First-principles data

rev-vdW-DF2 gives the band of the Si-Cl stretch of Cl bonded to Si (mixed with the motion of the slab's own bonds; one mode per cell) at the reacting site before the step Cl* + H* → HCl(g) (with one atom from each of two neighbouring top atoms that aren't dimerised (SiH-Cl and SiH-H); each site atom also has an outer H) on Si(001)-(2×1):H surface (termination intact outside the sites involved) (2.4 nm² surface cell) a harmonic normal-mode frequency of 510 1/cm. r2SCAN+rVV10 gives a gain peak (mostly the bend of OH bonded to Si) in the infrared difference spectrum (after less before, reacting groups only, field normal to the surface, 20 cm-1 line width) of the step O-H* + SiMe3(NMe2) → O-SiMe2(NMe2)* + CH4 on amorphous SiO₂ slab bearing 4.1 OH per square nanometer of surface (1.5 nm² surface cell) (remark: such values missed their lab check in r2SCAN+rVV10; one small patch, and a learned potential made the glass; noisy force constants; the product may have lower forms) a harmonic normal-mode frequency of 1069 1/cm. r2SCAN+rVV10 gives the band of the in-plane vibration of H bonded to three Ru (the higher in wavenumber of 2 such; one mode per cell) at the reacting site after the step H2O → OH* + H* (H2O dissociates at a bond to H) on bare Ru(0001) (1.0 nm² cell) (remark: such values missed their lab check in r2SCAN+rVV10; the product may have lower forms) a harmonic normal-mode frequency of 829 1/cm and a harmonic band position after H → D exchange of 586 1/cm. PBEsol at r2SCAN's lattice predicts that an oxygen vacancy neighboring hydrogen at an interstitial site in monoclinic hafnium(IV) oxide (space group P2₁/c, monoclinic) (charge +1, at a 3-fold site of O, C1 symmetry, local vibrational mode: the highest of 2) (remark: the H fills the vacancy) has a mode frequency (harmonic) of 1320 1/cm. rev-vdW-DF2 predicts that the band of the symmetric O-H stretch of hydrogen-bonded OH2 bonded to Zn (4 modes per cell) on hydroxyl-terminated wurtzite-type ZnO(10-10) with 3.0 terminal and 3.0 bridged OH per nm² plus 3.0 coadsorbed H₂O per nm² (1.3 nm² surface cell) (remark: such values missed their lab check in r2SCAN+rVV10) has an intensity-weighted ⟨ν̃_harm⟩ of 2923 1/cm. r2SCAN+rVV10 gives the band of the Si-H stretch of SiH bonded to two Ge and Si (one mode per cell) at the reacting site after the step Si2H6(g) → Si2H5* + H* (at the two atoms of one dimer (bare Si and bare Si)) on clean Si0.25Ge0.75(001)-2×1 (2.5 nm² cell) (remark: the product may have lower forms) a harmonic normal-mode frequency of 2152 1/cm, an anharmonic vibrational frequency in the Morse approximation of 2072 1/cm and a harmonic band position after H → D exchange of 1548 1/cm. ωB97X-D3(BJ) gives gaseous SnFBr2 (name: dibromofluorotin) a harmonic frequency ω_1 (of 6 modes, lowest first) of 65 1/cm, a harmonic frequency ω_2 (of 6 modes, lowest first) of 126 1/cm, a harmonic frequency ω_3 (of 6 modes, lowest first) of 128 1/cm, a harmonic frequency ω_4 (of 6 modes, lowest first) of 252 1/cm, a harmonic frequency ω_5 (of 6 modes, lowest first) of 285 1/cm and a harmonic frequency ω_6 (of 6 modes, lowest first) of 617 1/cm. PBEsol at r2SCAN's lattice predicts that carbon at the oxygen position in monoclinic zirconium(IV) oxide (space group P2₁/c, monoclinic) (charge +3, at a 3-fold site of O, C1 symmetry, local vibrational mode: the 2nd highest of 2, mainly a stretch of O-C) (remark: its lab check passed, but had no case like this) has a mode frequency (harmonic) of 970 1/cm. ωB97X-D3(BJ) gives gaseous PF2⁻ (singlet, anion of: phosphorus difluoride) a harmonic frequency ω_1 (of 3 modes, lowest first) of 312 1/cm, a harmonic frequency ω_2 (of 3 modes, lowest first) of 654 1/cm and a harmonic frequency ω_3 (of 3 modes, lowest first) of 696 1/cm. r2SCAN+rVV10 predicts that the band of the bend of CH bonded to two C (the 6th highest in wavenumber of 7 such; one mode per cell) at the reacting site after the step O-H* + Hf(MeCp)2Me(OMe) → O-Hf(MeCp)2(OMe)* + CH4 on hydroxyl-covered (0001) face of alpha-Al₂O₃ with 15.3 bridged OH groups/nm² (1.4 nm² surface cell) (remark: such values missed their lab check in r2SCAN+rVV10; the product may have lower forms) has a harmonic normal-mode frequency of 805 1/cm. r²SCAN gives hydrogen at an interstitial site neighboring a native nitrogen interstitial in AlN (aluminium nitride) (charge 0, C1 symmetry, local vibrational mode: the highest of 4, mainly a stretch of N-H) a mode frequency (harmonic) of 3291 1/cm, a harmonic LVM frequency ω after D-for-H substitution at the defect of 2401 1/cm and a localised-mode wavenumber in the harmonic approximation for ¹⁵N rather than ¹⁴N on the defect's N site of 3285 1/cm. rev-vdW-DF2 gives the band of the antisymmetric deformation of CH3 bonded to Si (6 modes per cell) at the reacting site after the step Si-H* + SiMe3(NMe2) → Si-SiMe3* + HNMe2 on (2×1)-reconstructed Si₀.₅Ge₀.₅(100) surface with each dimer atom capped by a single H (1.2 nm² surface cell) (remark: one random arrangement of the alloy; the product may have lower forms) an intensity-weighted ⟨ν̃_harm⟩ of 1399 1/cm.